DFT results

Crystal & System & Functional & Transition-state entropy at 298 K and 1 bar (relative to the separated reactants, singlet path) [J/(mol K)] & Zero-point contribution to the transition-state enthalpy (relative to the separated reactants, singlet path) [kJ/mol] \\
\hline
gas-phase ligand exchange Pt(CH3)2(cod) + AlCl3 → Pt(CH3)(cod)Cl + Al(CH3)Cl2 & cod: 1,5-cyclooctadiene & ωB97X-D3(BJ) & -189.8 & 4.3 \\